Simulation summary

crystal	symmetry	theory	theoretical least direct gap [eV]	density [g/cm³]	energy above competing phases [meV/atom]
lanthanum arsenate (LaAsO<sub>4</sub>)	#141	HSE06	6.19	5.15	-169